Computed values

Q: What does binary-encounter-Bethe (BEB) theory on G0W0 levels//ωB97X-D3(BJ) give for gaseous Ir(CO)(PF3) (name: carbonyl(trifluorophosphine)iridium) (remark: not checked against measurements)?
A: The total electron impact ionisation cross-section at 70 eV is 15.9 Å², the total electron impact ionisation cross-section at 100 eV is 16.0 Å², the total electron impact ionisation cross-section at 200 eV is 13.6 Å², the total electron impact ionisation cross-section at 500 eV is 8.45 Å² and the total electron impact ionisation cross-section at 1000 eV is 5.25 Å².